Computed values

When TiGeO4 [P2/c] is calculated with r2SCAN, the high-frequency dielectric constant is 5.50, the minimum optical phonon frequency at q = 0 is 166 cm^-1, the highest zone-centre vibrational frequency including the LO shift is 816 cm^-1, the lowest polar transverse optical phonon frequency ω_TO is 228 cm^-1 and the Δn(0) is 1.31. We ran HSE06 on BiPbBaTlAsF5 [R3m] and found that its calculated band-gap energy is 0.97 eV. When ErSCl [Pmmn] is calculated with HSE06 (remark: 4f levels left out), the calculated band-gap energy is 3.86 eV. We ran r2SCAN on the (0001) Hg5Ba surface [P6/mmm] (remark: perhaps lowered by a distortion) and found that its surface energy γ is 0.32 J/m2.